DFT results

| crystal | symmetry | method | result |
|---|---|---|---|
| Sr2ZnO3 | C2/c | r2SCAN meta-GGA | C11 98.5 GPa; C12 63.0 GPa; C13 66.9 GPa; C22 202 GPa; C23 65.0 GPa; C33 181 GPa |
| CaIrIn2 intermetallic | Cmcm, No. 63 | r2SCAN meta-GGA | C44 36.8 GPa; C55 64.7 GPa; C66 31.5 GPa |
| C14H28N2O12Zn | P-1, No. 2 | r2SCAN+rVV10 | C11 27.6 GPa; C12 8.5 GPa; C13 13.2 GPa; C22 35.7 GPa; C23 30.3 GPa; C33 64.2 GPa |
| orthorhombic lithium vanadium oxyphosphate | - | r2SCAN+U | C11 131 GPa; C12 69.8 GPa; C13 71.3 GPa; C22 301 GPa; C23 71.3 GPa; C33 180 GPa |